According to PBE0-D3(BJ) on r2SCAN+rVV10 geometries, the reaction Si-O + HF → Si-F + H-O of one molecule with one Si-O bond in amorphous SiO₂ structure of typical density obtained via bond-switching moves (single typical site: bond length 1.63 Å, Si under attack with 4 O neighbors, departing O with 2 Si neighbors and a bond angle of 130°) (remark: not checked against measurements; the glass is a bond-switching model) has an insertion energy of the intact molecule from the gas phase to a site beside the bond in the empty glass of -0.39 eV.
According to PBEsol, the Si adatom on Si-terminated C40 NbSi2(10-12) (ideal cut, lowest-energy termination) (remark: the same calculation in r2SCAN missed its lab check on pure metals' adatoms; this ideal face wouldn't be stable in equilibrium) has an energy barrier to migration parallel to [010] of 0.58 eV, a migration barrier along [010] relative to the lowest metastable state on the path of 0.45 eV, a migration energy E_m for motion across [010] of 0.80 eV and a ΔE_mig (⊥ [010], relative to lowest metastable state on path) of 0.80 eV.
At the PBEsol on HSE06 geometries level, Cr replacing Ga (CrGa) in beta-gallium sesquioxide [C2/m] (charge +2, spin 1/2, on the Ga site with 4 O at a mean 1.84 Å, about Cs symmetry, nucleus: O with 1 Cr at 1.69 Å and 1 Ga at 2.14 Å, 1.69 Å from the atom with the most spin) shows an isotropic ¹⁷O HFCC of 0.46 MHz, a ¹⁷O dipolar hyperfine coupling T (A∥ = a_iso + 2T) of -7.26 MHz and a ∫(ρ↑ − ρ↓) dV over the atom's Voronoi cell of 0.007 electrons.
At the r2SCAN+SOC level, beta-LuAlB₄ (crystal structure from r2SCAN, cell edges c, a, b in order of increasing length) shows a ⟨v_F⟩ of 8.51 ×10⁵ m/s.